Simulation summary

- LiCoMnO4 (lithium cobalt manganese oxide) (Imma): r2SCAN atomic volume 9.2 A^3/atom